Computed values

Task: estimate the LDA result for Pb3Cd3SSe5 (P3m1).
Answer: mean electron mass 0.19 m_e

Q: What does rev-vdW-DF2 give for In3Ga5Se5S3 (P3m1) (+0.75% biaxial strain in the (0001) plane)?
A: The mean electron mass is 0.10 m_e.

Q: What does PBEsol give for CuCNSe (P63mc)?
A: The mean electron mass is 0.47 m_e.

Task: estimate the PBEsol result for Ga₄Al₂P₃As₃ (Pm) (+2.4% uniaxial strain along [100]) (remark: doubtful).
Answer: mean electron mass 0.19 m_e

Task: estimate the PBEsol result for Al₃B₄N₇ (R3m).
Answer: mean electron mass 0.42 m_e

Task: estimate the AM05 result for hexagonal SrNiO₃ (+1.6% biaxial strain in the (11-20) plane) (remark: doubtful).
Answer: mean electron mass 1.28 m_e

Q: What does SCAN give for B3 AlP?
A: The mean electron mass is 0.32 m_e.

Task: estimate the PBEsol result for Hf2ZrTiO8 (C2/m) (+0.5% biaxial strain in the (001) plane) (remark: doubtful).
Answer: mean electron mass 1.06 m_e